Simulation summary

compound; space group; case; theory; HSE06+SOC band gap of the bands used (negative for band overlap) [eV]
CsCdBr2Cl; P4/mmm; temperature: 600, bands: hse06, doping: 21; r2SCAN's bands fitted to HSE06's (with spin-orbit coupling); 2.10
BiSb3Te6; R-3m; temperature: 600, bands: hse06, doping: 19; r2SCAN's bands fitted to HSE06's (with spin-orbit coupling); 0.17